First-principles data

[r²SCAN] tetragonal SrGa2Al2 (P4/nmm, no. 129): imaginary dielectric function ε2 (interband only) at 0.5 eV = 38, imaginary dielectric function ε2 (interband only) at 0.75 eV = 23, imaginary dielectric function ε2 (interband only) at 1 eV = 21, imaginary dielectric function ε2 (interband only) at 1.25 eV = 16, imaginary dielectric function ε2 (interband only) at 1.5 eV = 18, imaginary dielectric function ε2 (interband only) at 2 eV = 29
[r²SCAN] trigonal Zr2Cu4GaAl (P-3m1, no. 164): imaginary dielectric function ε2 (interband only) at 0.5 eV = 15, imaginary dielectric function ε2 (interband only) at 0.75 eV = 19, imaginary dielectric function ε2 (interband only) at 1 eV = 18, imaginary dielectric function ε2 (interband only) at 1.25 eV = 19, imaginary dielectric function ε2 (interband only) at 1.5 eV = 19, imaginary dielectric function ε2 (interband only) at 2 eV = 24
[r²SCAN] tetragonal Pt2MnAl (P4/mmm, no. 123): imaginary dielectric function ε2 (interband only) at 0.5 eV = 20, imaginary dielectric function ε2 (interband only) at 0.75 eV = 42, imaginary dielectric function ε2 (interband only) at 1 eV = 49, imaginary dielectric function ε2 (interband only) at 1.25 eV = 46, imaginary dielectric function ε2 (interband only) at 1.5 eV = 36, imaginary dielectric function ε2 (interband only) at 2 eV = 22
[r²SCAN] orthorhombic Ti3AlB4 (Pmmm, no. 47): imaginary dielectric function ε2 (interband only) at 0.5 eV = 52, imaginary dielectric function ε2 (interband only) at 0.75 eV = 44, imaginary dielectric function ε2 (interband only) at 1 eV = 33, imaginary dielectric function ε2 (interband only) at 1.25 eV = 23, imaginary dielectric function ε2 (interband only) at 1.5 eV = 22, imaginary dielectric function ε2 (interband only) at 2 eV = 20